Simulation summary

Calculations on hydroxylated monoclinic ZrO2(001), with 7.5 bridging OH per nm², after replacing 3.7 OH per nm² by Br (A = 1.07 nm² per surface cell) with r²SCAN+rVV10 yield an Ev of the slab's upper half relative to E_vac of -7.22 eV and a lowest unoccupied state in the upper half of the slab, referenced to the vacuum level of -3.65 eV.
With HSE06//r²SCAN+rVV10, we obtain for a rearranged amorphous SiO2 surface with free OH at an adsorbed HCl coverage of 1.4 nm⁻² (A = 1.45 nm² per surface cell) (remark: a rebuilt layer, which a real surface needn't reach; one patch of a glass that a learned potential made) an Ev of the slab's upper half relative to E_vac of -9.16 eV and a lowest unoccupied state in the upper half of the slab, referenced to the vacuum level of -1.65 eV.